Computed values

r²SCAN+rVV10 run on polar o-phase (Pca21) HfO2 (110) film with 8 layers of metal ions and vacuum on both sides, 1 × 2 surface unit cell, both faces bare, polar direction [001] (remark: not checked against measurements) finished: surface stress component parallel to the 5.04 Å lattice vector (positive = tensile) = -2.68 N/m, surface stress ⊥ 5.04 Å cell edge (+ tensile, − compressive) = 0.82 N/m, magnitude of the surface shear stress along the 5.04 Å cell edge = 0.00 N/m